We ran r2SCAN, against HSE06's band edges on interstitial H in YZrO3 in C2 and found that its defect's donor level, below the conduction-band bottom is 0.44 eV, its defect's deepest level, from the nearer band edge is 0.44 eV, its defect's acceptor level, above the valence-band top is 0.76 eV and its formation energy of interstitial H⁺ at the valence-band top is -1.00 eV. We ran a hydrogen-like model (on r2SCAN+rVV10's band mass) on lithium at an interstitial site (Li_i) in In4AsP3 in P-43m, #215 (remark: a hydrogen-like estimate) and found that its defect's donor level, below the conduction-band bottom is 0.01 eV and its defect's deepest level, from the nearer band edge is 0.01 eV. When substitutional platinum on the indium site (PtIn) in AlIn3As4 in P-43m, #215 is calculated with r2SCAN+rVV10, against HSE06's band edges, the defect's donor level, below the conduction-band bottom is 0.67 eV, the defect's acceptor level, above the valence-band top is 0.65 eV, the defect's deepest level, from the nearer band edge is 0.38 eV, the peak of the defect's emission is 0.47 eV and the defect's classical barrier to capture is 0.30 eV. When sulfur at an interstitial site (S_i) in Al3GaO6 in P-1, #2 is calculated with r2SCAN, against HSE06's band edges, the defect's donor level, below the conduction-band bottom is 3.58 eV, the defect's acceptor level, above the valence-band top is 4.57 eV and the defect's deepest level, from the nearer band edge is 2.18 eV. When substitutional tantalum on the tungsten site (TaW) in γ-tungsten trioxide is calculated with r2SCAN, against HSE06's band edges, the defect's donor level, below the conduction-band bottom is 1.90 eV, the defect's acceptor level, above the valence-band top is 1.00 eV and the defect's deepest level, from the nearer band edge is 1.00 eV. When substitutional antimony on the tin site (SbSn) in SnBe2SiAs4 in I-4, #82 is calculated with r2SCAN, against HSE06's band edges, the defect's donor level, below the conduction-band bottom is 0.17 eV and the defect's deepest level, from the nearer band edge is 0.17 eV. We ran r2SCAN, against HSE06's band edges on interstitial Mg in Bi7Ta3O18 in P1 and found that its defect's donor level, below the conduction-band bottom is 0.46 eV and its defect's deepest level, from the nearer band edge is 0.57 eV. When interstitial Cu in Lu3Ga5O12 in Ia-3d is calculated with r2SCAN, against HSE06's band edges, the defect's donor level, below the conduction-band bottom is 0.35 eV, the defect's deepest level, from the nearer band edge is 1.83 eV and the defect's acceptor level, above the valence-band top is 4.86 eV. We ran r2SCAN+rVV10, against HSE06's band edges on substitutional phosphorus on the tellurium site (PTe) in BeCd4Te5 in I-4, #82 and found that its defect's donor level, below the conduction-band bottom is 1.97 eV. When silver at an interstitial site (Ag_i) in Zr3HfO8 in I-42m, #121 is calculated with r2SCAN, against HSE06's band edges, the defect's donor level, below the conduction-band bottom is 0.87 eV, the defect's deepest level, from the nearer band edge is 1.52 eV and the defect's acceptor level, above the valence-band top is 4.95 eV. When Na on Bi's site in BiNbO4 in Pnna is calculated with r2SCAN, against HSE06's band edges, the defect's donor level, below the conduction-band bottom is 3.38 eV, the defect's acceptor level, above the valence-band top is 0.97 eV and the defect's deepest level, from the nearer band edge is 0.97 eV. When zinc at an interstitial site (Zn_i) in Ge3Si in P-4m2, #115 is calculated with r2SCAN, against HSE06's band edges, the defect's donor level, below the conduction-band bottom is 0.72 eV and the defect's deepest level, from the nearer band edge is 0.19 eV. We ran a hydrogen-like model (on r2SCAN's band mass) on interstitial Cu in InAlN2 in Pna21 (remark: a hydrogen-like estimate) and found that its defect's donor level, below the conduction-band bottom is 0.03 eV. We ran a hydrogen-like model (on r2SCAN's band mass) on sodium at an interstitial site (Na_i) in GaIn3O6 in Ia-3, #206 (remark: a hydrogen-like estimate) and found that its defect's donor level, below the conduction-band bottom is 0.02 eV and its defect's deepest level, from the nearer band edge is 0.02 eV. When substitutional aluminum on the cadmium site (AlCd) in CdMg4Te5 in P3m1, #156 is calculated with r2SCAN+rVV10, against HSE06's band edges, the defect's donor level, below the conduction-band bottom is 0.26 eV and the defect's deepest level, from the nearer band edge is 0.26 eV. When nickel at an interstitial site (Ni_i) in AlGaCu2S4 in I-4, #82 is calculated with r2SCAN, against HSE06's band edges, the defect's donor level, below the conduction-band bottom is 1.87 eV and the defect's deepest level, from the nearer band edge is 0.74 eV. When interstitial Na in AlTaO4 in C2/m is calculated with r2SCAN, against HSE06's band edges, the defect's donor level, below the conduction-band bottom is 0.76 eV and the defect's deepest level, from the nearer band edge is 0.76 eV. When Cu on Mg's site in MgZn3Se4 in P-43m is calculated with r2SCAN, against HSE06's band edges, the defect's donor level, below the conduction-band bottom is 2.27 eV, the defect's acceptor level, above the valence-band top is 0.99 eV and the defect's deepest level, from the nearer band edge is 0.99 eV. We ran a hydrogen-like model (on r2SCAN's band mass) on boron at an interstitial site (B_i) in HgMg3S4 in P-43m, #215 (remark: a hydrogen-like estimate) and found that its defect's donor level, below the conduction-band bottom is 0.04 eV. When nitrogen at an interstitial site (N_i) in α-tin tungstate is calculated with r2SCAN, against HSE06's band edges, the defect's donor level, below the conduction-band bottom is 1.12 eV, the defect's acceptor level, above the valence-band top is 0.97 eV and the defect's deepest level, from the nearer band edge is 0.97 eV. We ran r2SCAN, against HSE06's band edges on substitutional rhodium on the silicon site (RhSi) in zinc silicate-II and found that its defect's donor level, below the conduction-band bottom is 2.73 eV, its defect's acceptor level, above the valence-band top is 3.32 eV and its defect's deepest level, from the nearer band edge is 2.01 eV. When interstitial Ni in wurtzite-stannite Cu2HgGeS4 in Pmn21 is calculated with r2SCAN, against HSE06's band edges, the defect's donor level, below the conduction-band bottom is 0.42 eV and the defect's deepest level, from the nearer band edge is 0.42 eV. We ran r2SCAN, against HSE06's band edges on cobalt at an interstitial site (Co_i) in BeAg2SiS4 in I-4, #82 and found that its defect's donor level, below the conduction-band bottom is 1.41 eV, its defect's acceptor level, above the valence-band top is 2.86 eV and its defect's deepest level, from the nearer band edge is 1.41 eV. When magnesium at an interstitial site (Mg_i) in BiSb7Te12 in C2/m, #12 is calculated with a hydrogen-like model (on r2SCAN+rVV10's band mass) (remark: a hydrogen-like estimate), the defect's donor level, below the conduction-band bottom is 0.00 eV and the defect's deepest level, from the nearer band edge is 0.00 eV. When rhodium at an interstitial site (Rh_i) in Al2SiTe in I-42d, #122 is calculated with r2SCAN, against HSE06's band edges, the defect's donor level, below the conduction-band bottom is 1.18 eV, the defect's acceptor level, above the valence-band top is 1.03 eV and the defect's deepest level, from the nearer band edge is 0.56 eV. When substitutional antimony on the silicon site (SbSi) in SiTeS in P21/c, #14 is calculated with r2SCAN+rVV10, against HSE06's band edges, the defect's donor level, below the conduction-band bottom is 1.86 eV, the defect's acceptor level, above the valence-band top is 1.17 eV and the defect's deepest level, from the nearer band edge is 1.17 eV. When silver at an interstitial site (Ag_i) in SnSi2O6 in C2/c, #15 is calculated with r2SCAN, against HSE06's band edges, the defect's donor level, below the conduction-band bottom is 0.92 eV and the defect's deepest level, from the nearer band edge is 1.00 eV. We ran r2SCAN, against HSE06's band edges on cobalt at an interstitial site (Co_i) in orthorhombic yttrium tungstate and found that its defect's donor level, below the conduction-band bottom is 1.98 eV, its defect's acceptor level, above the valence-band top is 5.60 eV and its defect's deepest level, from the nearer band edge is 2.48 eV. When silver at an interstitial site (Ag_i) in CaBa2O3 in P-3m1, #164 is calculated with a hydrogen-like model (on r2SCAN's band mass) (remark: a hydrogen-like estimate), the defect's donor level, below the conduction-band bottom is 0.01 eV. We ran r2SCAN+rVV10, against HSE06's band edges on substitutional chromium on the ruthenium site (CrRu) in cubic ruthenium tetroxide and found that its defect's donor level, below the conduction-band bottom is 1.53 eV, its defect's acceptor level, above the valence-band top is 3.47 eV and its defect's deepest level, from the nearer band edge is 1.53 eV. When Hg on In's site in In4GeS4 in Pa-3 is calculated with r2SCAN, against HSE06's band edges, the defect's donor level, below the conduction-band bottom is 1.33 eV, the defect's acceptor level, above the valence-band top is 0.68 eV, the defect's deepest level, from the nearer band edge is 0.68 eV, the peak of the defect's emission is 1.11 eV and the defect's classical barrier to capture is 0.83 eV. When substitutional phosphorus on the sulfur site (PS) in GeSiS4 in I-4, #82 is calculated with r2SCAN, against HSE06's band edges, the defect's donor level, below the conduction-band bottom is 2.51 eV, the defect's acceptor level, above the valence-band top is 2.07 eV and the defect's deepest level, from the nearer band edge is 1.51 eV.